Computed values

Q: What does MACE-MPA-0 (machine-learned potential) give for PbTiBa2O6 (No. 123) (remark: without LO-TO splitting)?
A: The highest optical phonon frequency at Γ is 643 cm-1.